Calculated properties

Q: What does r2SCAN+SOC give for a Te_Bi center in CsNa2Bi (#164) (1-in-8 replacement) (remark: doubtful: it includes the strain energy of another functional's geometry)?
A: The substitution energy is -1.28 eV.

Q: What does DFT (r2SCAN) give for a Hf_Co center in cubic Laves phase TiCo2 (1-in-16 replacement)?
A: The lattice constant a is 6.675 Å, the mean distance from the doped site to its 6 nearest neighbours is 2.427 Å and the change in volume per atom is 4.469 %.